Computed values

Crystal & System & Method & Remark & Result \\
\hline
the second intermediate in the aqueous cleavage of the In-O bond of In(OH)2(H2O)-OIn(OH)2(H2O) (a cluster model of In2O3) by two HF & 3 further explicit waters, etchant at 1 mol/L, its parts already together, a path on which the metal first binds the new group; at this point: with the bond whole and a new group other than water on the metal & ωB97M-V/SMD//B3LYP-D4 & - & In-O Wiberg bond order (bond to the leaving group) 0.35; intrinsic atomic orbital charge on the central In 1.61 e; intrinsic atomic orbital charge on the leaving O -0.90 e \\
substitutional H at the Zr site 4.3 Å below the Si-terminated ZrSi$_{2}$(021) surface & axes c < a < b, H sits at the side of the vacancy, whose formation is included & RPBE on rescaled rev-vdW-DF2 geometries & the same calculation in rev-vdW-DF2 missed its lab check on pure metals & substitution energy (H taken from gaseous ½ H2, Zr returned to solid Zr) 4.56 eV; segregation energy (from the like site 4.6 Å deep, negative if this site is favored) 0.12 eV \\
elementary step AlH(hfac)* → hfac* + AlH* over Cu(111) & hfac: hexafluoroacetylacetonate & harmonic transition-state theory on r²SCAN+rVV10//rev-vdW-DF2 & the same calculation in rev-vdW-DF2 missed its lab check on barriers; a much lower path may exist & log10 of the forward rate constant in s⁻¹ (200 °C) -10.8; log10 of the forward rate constant in s⁻¹ (300 °C) -6.7; log10 of the forward rate constant in s⁻¹ (400 °C) -3.8; log10 of the backward rate constant in s⁻¹ (300 °C, per site at unit coverages) 6.8 \\
β-Si$_{3}$N$_{4}$ & $\mathrm{P_{Si}}$-$\mathrm{Ti_{Si}}$ associate, charge 0, spin 1/2, about C1 symmetry, nucleus: Ti with 4 N at 1.91 to 1.98 Å, part of the defect and with the most spin & PBEsol on HSE06 geometries & not checked against measurements & quadrupole coupling eQVzz/h of ⁴⁷Ti 33.8 MHz \\